First-principles data

| Crystal | System | Method | Remark | Zr 3d5/2 XPS shift due to initial-state effects, measured from the substrate's own peak [eV] |
|---|---|---|---|---|
| hydroxylated monoclinic ZrO2(001) surface (7.5 bridging OH/nm²) | surface Zr atom (bonded to 6 O, and to O of the adsorbate; 1.1 Å below the adsorbate-free surface's top heavy atom) beside the adsorbed product of the step O-Hf(C5H5)(NMe2)2* + H2O → O-Hf(C5H5)(NMe2)(OH)* + HNMe2 (earlier: HfCp(NMe2)3 binds at O-H and loses NMe2 as HNMe2), coverage = 0.93/nm2 | r2SCAN ΔSCF on r2SCAN+rVV10 geometries | its lab check passed, but had no case like this; the product may have lower forms; less sure for a transition metal in a compound | -0.32 |